oxygen on a monolayer of Pt on Ir(111), after 3 L of O2 at 350 K by kinetic Monte Carlo on r2SCAN => oxygen coverage θO 0.00 ML
Σ11(113) CSL boundary in Rh decorated with B in interstice 1 and H in interstice 2 by r²SCAN => segregation energy normalised per defect -0.41 eV, γGB -0.594 J/m2, excess volume per unit area 0.661 Å, specific resistance 0.4143 fΩ m²
a Σ3(111) grain boundary in Cu, second form, with C in hole 1, in a 6-fold cell by r2SCAN (on a learned potential's structure) => specific resistance 0.4286 fΩ m²
O2 on clean Co(0001) by PET-MAD (a learned potential) => O2 dissociation barrier 0.00 eV, reaction energy for dissociative O2 adsorption -8.02 eV